According to r2SCAN+U and HSE06, NiAlCrO4 (P4122, #91) has a largest shear thickness coupling k2 of 0.0 %, a largest clamped film e31f of 0.02 C/m² and a largest harvesting figure of 0 GPa.
According to r2SCAN+SOC, electrons in Cs2ZrO3 (Cmcm) has a Seebeck coefficient at 600 K (doping 1e+18 per cm³) of -610 μV/K, a Seebeck coefficient at 600 K (doping 1e+19 per cm³) of -413 μV/K, a Seebeck coefficient at 600 K (doping 1e+20 per cm³) of -225 μV/K and a Seebeck coefficient at 600 K (doping 1e+21 per cm³) of -77 μV/K.